Simulation summary

crystal & symmetry & case & theory & remark & result \\
\hline
Y3Sc2InAs6 & P3m1 & - & WC & doubtful: it includes the strain energy of another functional's geometry & enthalpy of formation -1.3 eV atom⁻¹ \\
MoZn3 & No. 221 & - & GGA-PBE & - & isotropic Poisson ratio (VRH) 0.267; longitudinal wave velocity of the polycrystalline aggregate 5.330 km s⁻¹; transverse elastic wave velocity in the polycrystal 3.003 km s⁻¹; θD from the mean sound velocity 408.8 K \\
mullite-type Bi2Al4O9 & - & -2.25% biaxial strain in the (001) plane, other dimensions held & LAK & - & conduction-band effective mass 0.57 m0 \\
HfZrSi2O8 & No. 82 & on the lattice of HfZrTi2O8 & LDA & - & theoretical direct gap Eg,dir 3.941 eV \\
GaS (gallium(II) sulfide) & - & two-dimensional (2D) nanosheet, -1.6% uniaxial strain along a shortest lattice vector & SevenNet-l3i5+D3(BJ) (machine-learned potential) & - & strain energy per atom 1.347 meV/atom; σ2D (uniaxial, tensile positive) -0.979 N/m \\
LiBiSeTe & No. 31 & - & LDA & - & theoretical direct gap Eg,dir 0.995 eV \\
Al6Te3SeS2 & - & two-dimensional (2D) nanosheet & r²SCAN & doubtful & electron affinity χ 3.7 eV \\
Ag8MnO6 & No. 148 & - & PBE+U & - & net magnetic moment μ 0.2 μ_B/atom \\
Al3BiAs2O12 & No. 5 & - & r²SCAN & - & theoretical direct gap Eg,dir 2.486 eV \\
SnGeO4 & No. 65 & at 2.5 GPa & GGA-PBEsol & - & maximum distance from Ge to its first-shell neighbors 1.939 angstrom; relative volume variation -1.134 % \\
SnPb9Si6 & No. 156 & - & PW91 & - & average DOS within approximately ±0.4 eV of the Fermi level 0.355 states/eV per atom \\
BaCoSO & No. 63 & - & PET-OMat-S (machine-learned potential) & - & volume 20 Å³/atom \\